3C-CSi (F-43m, No. 216) by GFN1-xTB (tight binding) → ΔE (vs. R3m phase) -15.57 meV per atom